{"formula": "ordered Al0.75Ga0.25As", "sg": "No. 215", "case": "biaxial ε∥ = -2.25%, (111) plane", "xc": "GGA-PBEsol", "atomic volume [Å³/atom]": 22}
{"formula": "La2O7Si2", "sg": "No. 227", "case": "uniaxial [001] strain of -0.8%", "xc": "r2SCAN+rVV10", "elastic strain energy [meV/atom]": 0.509, "axial stress under uniaxial loading (tensile positive) [GPa]": -1.794}